DFT results

CuMnFeS4 (space group P4122); HSE06; calculated band-gap energy: 0.44 eV
Sr2AgZn3Si4 (space group P-4m2); r2SCAN; calculated band-gap energy: 0.00 eV
Y3BiO7 (space group Cmcm); HSE06; calculated band-gap energy: 2.88 eV
Cs2MgZnF6 (space group R-3m); HSE06; calculated band-gap energy: 7.69 eV
Tl2SnTe5 (space group I4/mcm); HSE06; calculated band-gap energy: 0.29 eV [measured: Tl2SnTe5 (phase not stated): band gap = 0.25 eV (Seebeck curve shape)]
CuIn2 (space group C2/c); r2SCAN; calculated band-gap energy: 0.00 eV
C9H7NO4Zn (space group C2/c); HSE06; calculated band-gap energy: 4.69 eV
PmF3 (space group I4/mmm); r2SCAN (remark: 4f levels left out); calculated band-gap energy: 5.81 eV
rock-salt calcium selenide; HSE06; calculated band-gap energy: 2.96 eV [measured: band gap = 3.85 eV (NaCl structure, 2 K, indirect, X-Gamma)]
C10H10Fe2O6Se2Sn (space group P-1); r2SCAN+rVV10; calculated band-gap energy: 2.44 eV
Mg9Ge5 (space group R-3); HSE06; calculated band-gap energy: 0.36 eV
Ca2SBr2 (space group R-3m); HSE06; calculated band-gap energy: 4.60 eV
Rb3MnO4 (space group C2); HSE06; calculated band-gap energy: 3.76 eV
Cs2Mg3H8 (space group C2/m); r2SCAN; calculated band-gap energy: 3.22 eV
Rb3AuSi4 (space group Pmmn); HSE06; calculated band-gap energy: 1.31 eV
C12H10N4O3 (space group P-1); r2SCAN+rVV10; calculated band-gap energy: 1.99 eV
RuRh2Pt (space group I-4m2); HSE06; calculated band-gap energy: 0.00 eV
KNaReH9 (space group Pnma); HSE06; calculated band-gap energy: 6.68 eV
YHBr2 (space group R3m); HSE06; calculated band-gap energy: 4.58 eV
SrRh2(P2O7)2 (space group P-1); HSE06; calculated band-gap energy: 3.46 eV
Rb2Rh(NO3)5·H2O (space group P-1); HSE06; calculated band-gap energy: 4.64 eV
La4RuSe3 (space group P2/c); HSE06; calculated band-gap energy: 0.00 eV
Tl2CaMnCl6 (space group R-3); HSE06; calculated band-gap energy: 5.15 eV
Li2Fe2NpO6 (space group C2/m); HSE06; calculated band-gap energy: 1.76 eV
Nb2CrMn (space group Fm-3m); r2SCAN; calculated band-gap energy: 0.00 eV
Fr2NbOCl5 (space group I4mm); HSE06; calculated band-gap energy: 3.35 eV
K2HgAuCl6 (space group C2/m); HSE06; calculated band-gap energy: 1.53 eV
ScMn6Si6 (space group P6/mmm); r2SCAN; calculated band-gap energy: 0.00 eV
YPt2In3 (space group P6/mmm); r2SCAN; calculated band-gap energy: 0.00 eV
RbTcI6 (space group C2/m); HSE06; calculated band-gap energy: 0.00 eV
BiFeIrO6 (space group P-31c); r2SCAN+U; calculated band-gap energy: 0.00 eV
Rb2NaAlH6 (space group Fm-3m); HSE06; calculated band-gap energy: 3.31 eV